First-principles data

| Crystal | Case | Functional | Remark | Core-level Ru 3d5/2 binding energy (from the Fermi level, calibrated to one measured line) [eV] | Core-level Ru 3d5/2 binding-energy shift (relative to the substrate's own line) [eV] |
|---|---|---|---|---|---|
| Ru(0001)-p(2×2)-O (θ = 1/4, hcp sites) | surface Ru atom (bonded to 9 Ru, and to 2 C of the adsorbate; 1.2 Å below the adsorbate-free surface's top heavy atom) beside intact adsorbed CpH, at a coverage of 0.99/nm² | RPBE ΔSCF on r2SCAN+rVV10 geometries | its lab check passed, but had no case like this; a bond of the surface opens | 279.86 | -0.14 |